Calculated properties

compound; space group; theory; result
IrTa3O9; P6322; r2SCANh; "high-frequency dielectric constant 5.81; lowest zone-center optical phonon frequency 58 cm⁻¹; highest zone-centre vibrational frequency including the LO shift 1004 cm⁻¹"
CuTiO3; P-1, triclinic; HSEsol; "high-frequency dielectric constant 5.25; lowest zone-center optical phonon frequency 131 cm⁻¹; highest zone-centre vibrational frequency including the LO shift 855 cm⁻¹; static birefringence Δn(0) 1.85; lowest polar phonon frequency 135 cm⁻¹"
CaGeN2; P41212, tetragonal; r²SCAN; "high-frequency dielectric constant 5.10; lowest zone-center optical phonon frequency 54 cm⁻¹; highest zone-centre vibrational frequency including the LO shift 829 cm⁻¹"
CaSiAs2; Pna21, orthorhombic; r²SCAN; "high-frequency dielectric constant 9.40; lowest zone-center optical phonon frequency 46 cm⁻¹; highest zone-centre vibrational frequency including the LO shift 437 cm⁻¹; mean infrared-active phonon frequency 171 cm⁻¹"
HgSiO3; R-3, rhombohedral; r2SCAN0; "high-frequency dielectric constant 2.66; lowest zone-center optical phonon frequency 33 cm⁻¹; highest zone-centre vibrational frequency including the LO shift 1168 cm⁻¹"
LaNb3O6; P6322, hexagonal; r2SCANh; "high-frequency dielectric constant 7.96; lowest zone-center optical phonon frequency 64 cm⁻¹; highest zone-centre vibrational frequency including the LO shift 717 cm⁻¹"
Rh2WO6; P42/mnm, tetragonal; r2SCAN+U; "high-frequency dielectric constant 10.46; min. optical phonon freq. 94 cm⁻¹; highest zone-centre vibrational frequency including the LO shift 829 cm⁻¹; largest principal refractive index 3.36; max. principal BEC of W 9.80 e"
La2GaN3; C2/c, monoclinic; r2SCANh; "high-frequency dielectric constant 7.15; lowest zone-center optical phonon frequency 63 cm⁻¹; highest zone-centre vibrational frequency including the LO shift 818 cm⁻¹"
CaVO3; P-1, triclinic; HSE06, on the structure from r2SCAN+U; high-frequency dielectric constant 4.31
Ag2HgThTi4O12; Immm, orthorhombic; r2SCANh; "high-frequency dielectric constant 6.52; lowest zone-center optical phonon frequency -119 cm⁻¹; highest zone-centre vibrational frequency including the LO shift 792 cm⁻¹"
ordered CuBSe1.5S0.5; Pmn21, orthorhombic; HSEsol; "high-frequency dielectric constant 7.48; lowest zone-center optical phonon frequency 69 cm⁻¹; highest zone-centre vibrational frequency including the LO shift 754 cm⁻¹"
La2Ta3O8S2; Pnnm, orthorhombic; r²SCAN; "high-frequency dielectric constant 5.72; lowest zone-center optical phonon frequency 57 cm⁻¹; highest zone-centre vibrational frequency including the LO shift 932 cm⁻¹; lowest polar phonon frequency 81 cm⁻¹; static birefringence Δn(0) 1.27"